DFT results

With PET-OMat-S (machine-learned potential), we obtain for Cu₇Rh (#10) a mean atomic volume of 12.2 Å3/atom.

Calculations on Ti₈SiC₃ (#166) with PBEsol yield a mean atomic volume of 14.4 Å3/atom.

Calculations on InGaPAs (#119) with MACE-MPA-0 (machine-learned potential) yield a mean atomic volume of 25.2 Å3/atom.

Calculations on ZnIr₄Sc₃ (#166) with r²SCAN yield a mean atomic volume of 15.9 Å3/atom.

With MACE-MPA-0 (machine-learned potential), we obtain for Tl₂AsBi (#122) a mean atomic volume of 36.3 Å3/atom.

Calculations on A15 RhCr₃ (+1% biaxial strain in the (001) plane) with SevenNet-l3i5 (machine-learned potential) yield a mean atomic volume of 12.6 Å3/atom.

Calculations on Ru₃FeSc₂C₂P₂ (#8) (-1.6% biaxial strain in the (100) plane) with PBEsol yield a mean atomic volume of 12.8 Å3/atom.

With PBEsol, we obtain for Cu₂YMg (#225) a mean atomic volume of 17.6 Å3/atom.